When Rh4Co (space group #87) is calculated with PBEsol+DMFT, the largest long-lived d-shell local moment in the paramagnetic state is 1.028 μB, the largest instantaneous d-electron local moment is 1.766 μB and the quasi-particle mass in units of the bare band mass is 1.757.
When B11 TiAg (space group P4/nmm) is calculated with PBEsol+DMFT, the largest long-lived d-shell local moment in the paramagnetic state is 0.094 μB, the largest instantaneous d-electron local moment is 1.674 μB and the quasi-particle mass in units of the bare band mass is 1.131.
We ran PBEsol+DMFT on InTiCl6 (space group #148) and found that its largest long-lived d-shell local moment in the paramagnetic state is 0.878 μB and its largest instantaneous d-electron local moment is 1.442 μB.
We ran PBEsol+DMFT on BiInAg3Ni (space group #156) and found that its largest long-lived d-shell local moment in the paramagnetic state is 0.085 μB, its largest instantaneous d-electron local moment is 0.946 μB and its quasi-particle mass in units of the bare band mass is 1.199.
When Pd3Co2Fe2 (space group #160) (+2.4% biaxial strain in (0001), no Poisson relaxation) is calculated with PBEsol+DMFT, the largest long-lived d-shell local moment in the paramagnetic state is 2.683 μB and the largest instantaneous d-electron local moment is 2.878 μB.
We ran PBEsol+DMFT on PbFe3 (space group #99) (remark: not the ground state) and found that its largest long-lived d-shell local moment in the paramagnetic state is 2.264 μB and its largest instantaneous d-electron local moment is 2.575 μB.
We ran PBEsol+DMFT on IrFePt6 (space group #164) (fixed Rh6FeIr cell) and found that its largest long-lived d-shell local moment in the paramagnetic state is 2.808 μB and its largest instantaneous d-electron local moment is 2.970 μB.
We ran PBEsol+DMFT on Pd2Co3 (space group #123) (fixed Co3Ni2 cell) and found that its largest long-lived d-shell local moment in the paramagnetic state is 1.177 μB, its largest instantaneous d-electron local moment is 1.712 μB and its quasi-particle mass in units of the bare band mass is 2.485.